{"formula": "HfVSe4", "sg": "Pc", "xc": "DFT (PBEsol)", "average distance from the Se site to its first coordination shell [Å]": 2.588}
{"formula": "In2GaAlSe6", "sg": "Cm", "xc": "DFT (PBEsol)", "average distance from the Se site to its first coordination shell [Å]": 2.813}
{"formula": "Cu2 Pb1 Se4 Zr1", "sg": "Pm", "xc": "DFT (PBEsol)", "average distance from the Se site to its first coordination shell [Å]": 2.529}
{"formula": "Se4 Ta1 Y1", "sg": "C2/c", "xc": "r2SCAN meta-GGA", "average distance from the Se site to its first coordination shell [Å]": 2.526}
{"formula": "Ba2 La1 Nb1 Se6", "sg": "C2/m", "xc": "DFT (PBE)", "average distance from the Se site to its first coordination shell [Å]": 2.594}